* Ti (P63/mmc), Ni migration by the interstitial mechanism: r2SCAN magnetic moment of Ni (in the lowest state) 0 μB, relaxation volume (in the lowest state) 13.7 Å³, shortest Ni-Ti distance (in the lowest state) 2.17 Å
* HfC (Fm-3m), Ni diffusion by exchange with a vacancy, on C's site, paired with a vacancy of C: r2SCAN magnetic moment of Ni (in the lowest state) 0 μB, relaxation volume (in the lowest state) 9.1 Å³, shortest Ni-Hf distance (in the lowest state) 2.42 Å
* Pt (Fm-3m), Ni substituting for Pt at the unstable stacking fault for 1/6[11-2] slip on (111): r2SCAN (remark: this method probably overstates the magnetism) magnetic moment of Ni (on the site nearest the fault plane) 1.25 μB, magnetic moment of Ni (far from the fault) 1.24 μB